DFT results

amorphous Ga-Zn oxide (Ga:Zn = 2:1), O atom (bonded to 2 Ga at 1.79 to 1.82 Å), defect-free, quenched sample 4 / r2SCAN with semicore states (remark: such values missed their lab check; a learned potential made the glass) / ¹⁷O NMR quadrupolar coupling parameter C_Q: 5.37 MHz
amorphous HfO2 on amorphous In3GaZn2O8, O atom (bonded to 1 Ga at 1.84 Å and 2 Hf at 2.07 to 2.25 Å; 2.6 Å from the defect's centre; 0.7 Å into the amorphous HfO2 from the interface) at an O vacancy (charge +2; 0.5 Å into the amorphous In3GaZn2O8 from the interface) in a stack / HSE06 ΔSCF (remark: atoms' shifts narrowly missed their lab check; one small model of the interface; includes a wider rearrangement of the stack) / O 1s binding energy shift with respect to the same atom without the defect: 0.65 eV
aqueous conversion of [Ti(H2PO4)(H3PO4)(OH)(H2O)3]²⁺ (octahedral, singlet, ligand bound by 2 phosphoryl O, protonated at phosphoryl O ×5) to [Ti(H3PO4)2(OH)2(H2O)2]²⁺ (octahedral, singlet, ligand bound by 2 phosphoryl O, protonated at phosphoryl O ×6), balanced by liquid water; ligand, in any protonation state: phosphate / PBE0-D3(BJ)/SMD//B3LYP-D4 with no outer waters (remark: not checked against measurements) / ΔG° at 25 °C: 15.1 kJ/mol
Si-terminated NbSi2(10-12) with 13.7 Si per nm² preadsorbed plus adsorbed atomic Cl, in-plane cell area 1.53 nm² / rev-vdW-DF2 (remark: the surface itself rearranges; the layer has a lower arrangement that the search missed) / adsorbate net charge from Bader charge analysis: -0.74 e / adsorption-induced work function shift Δφ: 0.23 eV / top harmonic vibrational frequency of the adsorbed species: 321 cm-1